{"formula": "a-SiO2 surface covered with fluorine at 4.1 atoms/nm²", "case": "butanethiol adsorbed, in-plane cell area 1.45 nm²", "xc": "transition-state theory on HSE06-D3(BJ)//r2SCAN+rVV10", "remark": "not checked against measurements; one patch of a glass that a learned potential made; the slab has a lower form", "Arrhenius desorption activation energy of the intact molecule at 250 °C [eV]": 0.61, "log10 of the rate coefficient for molecular desorption in s⁻¹ at 150 °C": 9.7, "log10 of the rate coefficient for molecular desorption in s⁻¹ at 250 °C": 11.2, "log10 of the rate coefficient for molecular desorption in s⁻¹ at 350 °C": 12.1, "log10 of the rate coefficient for molecular desorption in s⁻¹ at 450 °C": 12.7}
{"formula": "a-Al2O3 with an OH site density of 7.2 sites/nm²", "case": "bis(tert-butylimido)bis(dimethylamido)molybdenum adsorbed on a full inhibitor layer of (dimethylamino)trimethylsilane (bound by SiMe3(NMe2) + H* → SiC3H9* + C2H7N; 2.7 per nm²), less one molecule per cell,, in-plane cell area 1.11 nm²", "xc": "transition-state theory on r2SCAN+rVV10", "remark": "not checked against measurements; crowded by its periodic images; one patch of a glass that a learned potential made; the slab has a lower form; with estimated vibrations", "Arrhenius desorption activation energy of the intact molecule at 250 °C [eV]": 1.00, "lg(A/s⁻¹) for desorption of the undissociated molecule, T = 250 °C": 19.7, "log10 of the rate coefficient for molecular desorption in s⁻¹ at 150 °C": 7.8, "log10 of the rate coefficient for molecular desorption in s⁻¹ at 250 °C": 10.1, "log10 of the rate coefficient for molecular desorption in s⁻¹ at 350 °C": 11.6}
{"formula": "pristine W(110)", "case": "methoxo(methyl)bis(methylcyclopentadienyl)hafnium adsorbed on a full inhibitor layer of 3-hexyne (bound by hexyne → C6H9* + ½ H2; 3.4 per nm²), in-plane cell area 1.48 nm²", "xc": "transition-state theory on r2SCAN+rVV10", "remark": "not checked against measurements; with estimated vibrations", "Arrhenius desorption activation energy of the intact molecule at 250 °C [eV]": 0.63, "lg(A/s⁻¹) for desorption of the undissociated molecule, T = 250 °C": 18.8, "log10 of the rate coefficient for molecular desorption in s⁻¹ at 150 °C": 11.3, "log10 of the rate coefficient for molecular desorption in s⁻¹ at 250 °C": 12.7}
{"formula": "pristine Ru(0001)", "case": "tetrakis(dimethylamido)hafnium adsorbed on a full inhibitor layer of trichloro(propyl)silane (bound by Si(nPr)Cl3 → SiC3H7Cl* + 2 Cl*; 1.3 per nm²), in-plane cell area 1.57 nm²", "xc": "transition-state theory on optB88-vdW//r2SCAN+rVV10", "remark": "not checked against measurements; the inhibitors move aside, over an unknown barrier; with estimated vibrations", "Arrhenius desorption activation energy of the intact molecule at 250 °C [eV]": 1.69, "log10 of the rate coefficient for molecular desorption in s⁻¹ at 150 °C": 3.5, "log10 of the rate coefficient for molecular desorption in s⁻¹ at 250 °C": 7.3, "log10 of the rate coefficient for molecular desorption in s⁻¹ at 350 °C": 9.9}
{"formula": "hydroxylated m-ZrO2(-111) with 4.5 bridging OH/nm²", "case": "bis(ethylcyclopentadienyl)ruthenium adsorbed on a full inhibitor layer of aniline (bound by aniline + OH* → C6H6N* + H2O; 2.3 per nm²), in-plane cell area 1.33 nm²", "xc": "transition-state theory on ωB97M-V//r2SCAN+rVV10", "remark": "not checked against measurements; with estimated vibrations", "Arrhenius desorption activation energy of the intact molecule at 250 °C [eV]": 1.08, "log10 of the rate coefficient for molecular desorption in s⁻¹ at 150 °C": 5.4, "log10 of the rate coefficient for molecular desorption in s⁻¹ at 250 °C": 7.9, "log10 of the rate coefficient for molecular desorption in s⁻¹ at 350 °C": 9.5}
{"formula": "pristine Mo(110)", "case": "MoCl5 adsorbed on a full inhibitor layer of trimethylamine (bound by NMe3 → C3H8N* + ½ H2; 3.3 per nm²), in-plane cell area 1.54 nm²", "xc": "transition-state theory on optB88-vdW//r2SCAN+rVV10", "remark": "not checked against measurements; the inhibitors move aside, over an unknown barrier; with estimated vibrations", "Arrhenius desorption activation energy of the intact molecule at 400 °C [eV]": 3.78, "log10 of the rate coefficient for molecular desorption in s⁻¹ at 250 °C": -18.4, "log10 of the rate coefficient for molecular desorption in s⁻¹ at 400 °C": -10.3, "log10 of the rate coefficient for molecular desorption in s⁻¹ at 550 °C": -5.1}
{"formula": "amorphous Si3N4 with 4.3 NH2 and 4.3 NH per nm²", "case": "tris(acetylacetonato)ruthenium adsorbed on a full inhibitor layer of acetic acid (bound by AcOH + NH2* → C2H3O2* + NH3; 4.3 per nm²), 1.16 nm² cell", "xc": "transition-state theory on optB88-vdW//r2SCAN+rVV10", "remark": "not checked against measurements; crowded by its periodic images; one patch of a glass that a learned potential made; the slab has a lower form; with estimated vibrations", "Arrhenius desorption activation energy of the intact molecule at 250 °C [eV]": 1.18, "log10 of the rate coefficient for molecular desorption in s⁻¹ at 150 °C": 5.2, "log10 of the rate coefficient for molecular desorption in s⁻¹ at 250 °C": 7.9, "log10 of the rate coefficient for molecular desorption in s⁻¹ at 350 °C": 9.7}
{"formula": "a-HfO2 with an OH site density of 6.7 sites/nm²", "case": "PH3 adsorbed, in-plane cell area 1.19 nm²", "xc": "transition-state theory on optB88-vdW//r2SCAN+rVV10", "remark": "not checked against measurements; one patch of a glass that a learned potential made", "Arrhenius desorption activation energy of the intact molecule at 250 °C [eV]": 0.48, "log10 of the rate coefficient for molecular desorption in s⁻¹ at 150 °C": 9.1, "log10 of the rate coefficient for molecular desorption in s⁻¹ at 250 °C": 10.2, "log10 of the rate coefficient for molecular desorption in s⁻¹ at 350 °C": 11.0, "log10 of the rate coefficient for molecular desorption in s⁻¹ at 450 °C": 11.5}